Within r2SCAN+rVV10 on r2SCAN geometries, interstitially incorporated Co in amorphous Zr2Al2O7 (charge +2, mean over cells) (remark: not checked against measurements; a learned potential made the glass) is found to have a migration barrier over 10 Å from the lowest-energy site of 2.59 eV.
interstitially incorporated Zn in amorphous HfO2 (charge +2, mean over cells) was studied in HSE06 on r2SCAN geometries (remark: not checked against measurements; a learned potential made the glass), where its migration barrier over 10 Å from the lowest-energy site equals 2.65 eV.
Within HSE06 on r2SCAN geometries, interstitially incorporated Li in amorphous HfO2 (charge +1, mean over cells) (remark: not checked against measurements; a learned potential made the glass; a lower path may be missing) is found to have a migration barrier over 10 Å from the lowest-energy site of 1.99 eV.
a single Rh interstitial in bond-switching amorphous SiO2 of ordinary density (charge +1, mean over cells) was studied in HSE06 on r2SCAN geometries (remark: not checked against measurements; the glass is a bond-switching model), where its migration barrier over 10 Å from the lowest-energy site equals 0.59 eV.
an extra Ru atom in amorphous La2Hf2O7 (charge 0, mean over cells) was studied in PBEsol on r2SCAN geometries (remark: not checked against measurements; a learned potential made the glass), where its migration barrier over 10 Å from the lowest-energy site equals 2.64 eV.
an extra Zr atom in hydrogenated amorphous silicon carbonitride (SiCN:H) with 39% H (charge 0, mean over cells) was studied in r²SCAN (remark: not checked against measurements; the glass is a bond-switching model; a lower path may be missing), where its migration barrier over 10 Å from the lowest-energy site equals 5.35 eV.
an extra Ir atom in amorphous HfAl2O5 (charge 0, mean over cells) was studied in r²SCAN (remark: not checked against measurements; a learned potential made the glass; a lower path may be missing; the glass settles at the lowest site, which raises the barrier), where its migration barrier over 10 Å from the lowest-energy site equals 2.65 eV.
an extra Co atom in amorphous Sc2O3 (charge +2, mean over cells) was studied in PBEsol on r2SCAN geometries (remark: not checked against measurements; a learned potential made the glass), where its migration barrier over 10 Å from the lowest-energy site equals 1.58 eV.